Calculations on Ta2NbGa in #123 with DFT (r2SCAN) yield a DOS at the Fermi level (SOC included) of 0.51 per eV per atom.
Calculations on Sc6AuC4 in #63 with DFT (r2SCAN) yield a DOS at the Fermi level (SOC included) of 0.34 per eV per atom.
With r2SCAN+U+rVV10, we obtain for TlAgMnBr5 in #15 a DOS at the Fermi level (SOC included) of 0.30 per eV per atom.
With DFT (r2SCAN), we obtain for Fe3Pt in #225 a DOS at the Fermi level (SOC included) of 0.52 per eV per atom and a spin-orbit-corrected cohesive energy E_coh of 4.92 eV per atom.
With DFT (r2SCAN), we obtain for SrIrAuGa2 in P4/nmm a DOS at the Fermi level (SOC included) of 0.47 per eV per atom.
Calculations on Ba3Ce2UAs6 in C2/m with r2SCAN+rVV10 yield a DOS at the Fermi level (SOC included) of 0.91 per eV per atom.
Calculations on Ta6NiRu in #200 with DFT (r2SCAN) yield a DOS at the Fermi level (SOC included) of 0.64 per eV per atom and a spin-orbit-corrected cohesive energy E_coh of 7.16 eV per atom.
With DFT (r2SCAN), we obtain for Li7Sn3 in #11 a DOS at the Fermi level (SOC included) of 0.16 per eV per atom.
With DFT (r2SCAN), we obtain for Ta2AuC in #166 a DOS at the Fermi level (SOC included) of 0.48 per eV per atom.
With DFT (r2SCAN), we obtain for Ag2Au3Ga in C2/c a DOS at the Fermi level (SOC included) of 0.28 per eV per atom.
With r2SCAN+rVV10, we obtain for La3CSb in #63 a DOS at the Fermi level (SOC included) of 0.64 per eV per atom.
With DFT (r2SCAN), we obtain for Ti4TaMn5 in #123 a DOS at the Fermi level (SOC included) of 0.72 per eV per atom and a spin-orbit-corrected cohesive energy E_coh of 4.35 eV per atom.
Calculations on Dy6Ni2Sn in #71 with DFT (r2SCAN) yield a DOS at the Fermi level (SOC included) of 0.84 per eV per atom.
With DFT (r2SCAN), we obtain for Zr2Ir5Sn in #55 a DOS at the Fermi level (SOC included) of 0.36 per eV per atom.
Calculations on CsTaNiS3 in #11 with DFT (r2SCAN) yield a DOS at the Fermi level (SOC included) of 0.08 per eV per atom.
Calculations on Ba4IrSe in C2/m with r2SCAN+rVV10 yield a DOS at the Fermi level (SOC included) of 0.49 per eV per atom.
Calculations on MoRhIr2 in #38 with DFT (r2SCAN) yield a DOS at the Fermi level (SOC included) of 0.63 per eV per atom.
With DFT (r2SCAN), we obtain for Ba5AuIn4 in #123 a DOS at the Fermi level (SOC included) of 0.68 per eV per atom.
With DFT (r2SCAN), we obtain for La2IrAu in #166 a DOS at the Fermi level (SOC included) of 0.38 per eV per atom.
With r2SCAN+rVV10, we obtain for Ba5Bi2AsO in #36 a DOS at the Fermi level (SOC included) of 0.27 per eV per atom.
With r2SCAN+rVV10, we obtain for La6RuIr2Cl3 in #12 a DOS at the Fermi level (SOC included) of 0.35 per eV per atom and a spin-orbit-corrected cohesive energy E_coh of 5.47 eV per atom.
Calculations on MgPdAu6 in #187 with DFT (r2SCAN) yield a DOS at the Fermi level (SOC included) of 0.36 per eV per atom.
With r2SCAN+U, we obtain for Sr4CrTa3O12 in #229 a DOS at the Fermi level (SOC included) of 0.18 per eV per atom.
Calculations on Ta10Nb3 in #2 with DFT (r2SCAN) yield a DOS at the Fermi level (SOC included) of 1.27 per eV per atom and a spin-orbit-corrected cohesive energy E_coh of 7.25 eV per atom.
Calculations on Zr3Ir2PdIn2Al in #38 with DFT (r2SCAN) yield a DOS at the Fermi level (SOC included) of 0.28 per eV per atom.
With DFT (r2SCAN), we obtain for ordered Hf0.5Zr1.5Zn in #123 a DOS at the Fermi level (SOC included) of 0.81 per eV per atom and a spin-orbit-corrected cohesive energy E_coh of 4.48 eV per atom.
Calculations on Ta2NbSb in #131 with DFT (r2SCAN) yield a DOS at the Fermi level (SOC included) of 0.28 per eV per atom.
With DFT (r2SCAN), we obtain for La4Au2N in #64 a DOS at the Fermi level (SOC included) of 0.68 per eV per atom.
Calculations on Sc2PtP in #38 with DFT (r2SCAN) yield a DOS at the Fermi level (SOC included) of 0.35 per eV per atom and a spin-orbit-corrected cohesive energy E_coh of 5.55 eV per atom.
Calculations on Zr5Pb3As in #193 with DFT (r2SCAN) yield a DOS at the Fermi level (SOC included) of 0.45 per eV per atom.
With r2SCAN+rVV10, we obtain for Ba5LaTe6 in #12 a DOS at the Fermi level (SOC included) of 0.27 per eV per atom.
Calculations on Sr2AuIn8 in P4/mmm with DFT (r2SCAN) yield a DOS at the Fermi level (SOC included) of 0.48 per eV per atom.